DFT results

According to rev-vdW-DF2+U, Sn₂FeMn₃F₁₂ in C2 has a net magnetic moment of 1.06 μB/atom.

At the HSE06 level, Ge3Si2C in P3m1 (-1.5% uniaxial strain along [0001]) shows a computed band gap of 0.00 eV.

At the r2SCAN level, Pd3NiAu2 in P4/mmm (spins alternating (001) planes) shows a net magnetic moment of 0.00 μB/atom.

At the PBEsol level, In₅PAs₃Sb in Imm2 shows a computed band gap of 0.00 eV.

According to HSE06, NaNbO3 in P4mm (+1.8% shear strain between [001] and [110]) has a computed band gap of 3.31 eV. In experiments on unstrained NaNbO3 (Pbcm), the band gap is 3.48 eV.

At the AM05 level, Ni₅Co₄Cu₃ in Pmm2 (at a pressure of 15 GPa) shows a net magnetic moment of 0.75 μB/atom.

According to PBEsol, Pb2Mg2SnSe5 in R3m (remark: doubtful: the gap is so narrow that the bands may be inverted) has a hole mass (harmonic mean over directions) of 0.185 m_e.

At the SevenNet-l3i5 (machine-learned potential) level, Cs2YScSe4 in P-3m1 (remark: without LO-TO splitting) shows a highest zone-center phonon frequency of 237 cm-1.

At the PBEsol level, CuAg₃Co₃Rh in P-4m2 (-1.5% isotropic strain within the (110) plane) shows a density of states within about 0.2 eV of the Fermi level of 1.092 states/eV per atom, a spin polarisation near the Fermi level of -68.76 %, a largest spin moment on one atom of 1.764 μB, an energy relative to the unstrained cell of 5.321 meV/atom and a mean in-plane stress, positive in tension of -4.102 GPa.

According to r2SCAN, BiAu₂AgSr₄ in R-3m has a density of states within about 0.2 eV of the Fermi level of 0.408 states/eV per atom.

At the PET-OMat-S (machine-learned potential) level, In₂Ga₂Co₃ in R-3m (-0.75% isotropic strain within the (10-10) plane) shows an energy relative to the unstrained cell of 1.047 meV/atom and a mean in-plane stress, positive in tension of -1.401 GPa.

According to BEEF-vdW, CuMoSe4 in P-1 has a computed band gap of 0.00 eV.